PBEsol predicts that Pb substituting for Si (4-fold site) in CaNiSi2 [C2/c] (1 in 16) has a substitution energy of 1.95 eV. rVV10 predicts that P substituting for S in InGaSSe [C2/m] (1 in 6) has a substitution energy of 1.86 eV. r²SCAN predicts that an Ag dopant on a Zn site in ZnPd4Y2Si3 [P-4m2] (1 of 4 replaced) has a substitution energy of 1.09 eV. r²SCAN predicts that a Ge dopant on a Ga site (next to 3 As and 1 Te) in Ga5As3Te3 [Pmm2] (1 of 15 replaced) has a substitution energy of 1.72 eV. optB88-vdW predicts that a P dopant on a Se site in LaSrAsSe [R3m] (1 of 7 replaced) (remark: doubtful: it includes the strain energy of another functional's geometry) has a substitution energy of 2.32 eV. PBEsol predicts that a Co dopant on a Pd site (next to 2 Au and 10 Pd) in AuPd7 [Fm-3m] (1 of 28 replaced) (remark: doubtful) has a substitution energy of 0.15 eV. BLYP predicts that an Ag dopant on an In site in In2Zn [Fm-3m] (1 of 16 replaced) (remark: doubtful: it includes the strain energy of another functional's geometry) has a substitution energy of 0.04 eV. r²SCAN gives a Zn dopant on a Mo site in molybdenum mononitride [P3m1] (1 of 18 replaced) a substitution energy of 0.38 eV. PET-OMat-S+D3(BJ) (machine-learned potential) gives a Hg dopant on a Sb site (3-fold site) in stibnite antimony(III) sulfide (1 of 16 replaced) a substitution energy of 1.01 eV. LDA predicts that Sr substituting for Cs in Cs2PdF4 [P4/mmm] (1 in 8) (remark: doubtful: it includes the strain energy of another functional's geometry) has a substitution energy of -2.31 eV. MS1 gives Ir substituting for Fe (next to 8 Fe) in Fe3Al [Fm-3m] (1 in 24) (remark: doubtful: it includes the strain energy of another functional's geometry) a substitution energy of -0.23 eV. HSE06 gives a Ni dopant on a Si site (site 2 of 3) in WGeSi [Fmm2] (1 of 12 replaced) a substitution energy of 1.42 eV. PET-OMat-S (machine-learned potential) predicts that a Ni dopant on a Ge site in Mn2Ge [P63/mmc] (1 of 12 replaced) has a substitution energy of 0.63 eV. optB88-vdW gives a Lu dopant on a Ta site in TaLaBa2O6 [R-3] (1 of 4 replaced) (remark: doubtful: it includes the strain energy of another functional's geometry) a substitution energy of 3.99 eV. r²SCAN+D3(BJ)-ATM predicts that Nb substituting for Ti in ZrTiSi2O8 [Cm] (1 in 4) has a substitution energy of 1.96 eV. PBEsol gives a Cd dopant on a Mn site in MnCr2V [I4/mmm] (1 of 8 replaced) a substitution energy of 3.06 eV. LDA predicts that a Ge dopant on a Ga site (9-fold site) in Ga4Ag6Ca [P-6m2] (1 of 12 replaced) (remark: doubtful: it includes the strain energy of another functional's geometry) has a substitution energy of 0.39 eV. r²SCAN+D3(BJ)-ATM predicts that a F dopant on an O site in IrCa4O6 [R-3c] (1 of 24 replaced) (remark: doubtful: it includes the strain energy of another functional's geometry) has a substitution energy of -1.15 eV. MACE-MPA-0 (machine-learned potential) gives a Hg dopant on an In site (site 2 of 2) in In2ScNaCl6 [R3] (1 of 8 replaced) a substitution energy of 0.92 eV. PBEsol+D3 gives a K dopant on a Cs site in Cs2Sb2Al2O7 [P-3m1] (1 of 6 replaced) (remark: doubtful: it includes the strain energy of another functional's geometry) a substitution energy of 0.30 eV. PBEsol gives a Pa dopant on a U site in AgUBa3S6 [R-3c] (1 of 4 replaced) a substitution energy of -1.17 eV. HSE06 gives an O dopant on a F site (6-fold site) in layered perovskite dipotassium tetrafluorozincate (1 of 20 replaced) a substitution energy of 3.85 eV. r²SCAN+rVV10 predicts that a S dopant on a Te site in ordered CdSe0.5Te0.5 [P3m1] (1 of 9 replaced) has a substitution energy of -0.68 eV. r²SCAN+rVV10 gives a Hg dopant on a Cu site in stannite-type copper cobalt tin selenide (1 of 8 replaced) a substitution energy of 0.74 eV.